- Ni3Sn4 (100) (C2/m) on Cu2SiSe3 (010) (Cc): r2SCAN+rVV10 closest atomic contact across the interface 2.30 Å, potential step due to the interface dipole -0.463 eV
- IrO2 (100) (P42/mnm) on Zr5Si3 (10-10) (P63/mcm): r2SCAN+rVV10 work of separation W_sep 7.00 J m⁻², closest atomic contact across the interface 1.70 Å, work function of IrO2 minus that of Zr5Si3 2.54 eV
- K2Se (111) (Fm-3m)/Ba3P2O8 (0001) (R-3m): r2SCAN+rVV10 with HSE06 band edges valence-band edge of K2Se above that of Ba3P2O8 2.18 eV, conduction-band edge of K2Se above that of Ba3P2O8 -1.91 eV
- Ti4Ta9V5Ge6C12 (P3m1): r²SCAN (remark: the magnetic order is undecided) net magnetization 0.07 μ_B/atom
- Be3Ga8GeSi2B2As16 (P-4): r²SCAN mean atomic volume 20.1 Å³ per atom
- alpha-zirconium monosilicide: r²SCAN net magnetization 0.00 μ_B/atom
- monolayer MoSSe (Se side down) supported on TiS2: r2SCAN+rVV10 ideal work of separation (unrelaxed) 0.293 J m⁻², interlayer distance 3.37 Å, work function Φ of the contact 5.95 eV, vacuum level (VL) shift due to the added sheet 0.188 eV
- Fm-3m NaCl(100) on Cmcm Sr3Sn2O7(100): r2SCAN+rVV10 work of separation W_sep 0.923 J m⁻², closest atomic contact across the interface 2.35 Å, potential step due to the interface dipole 1.18 eV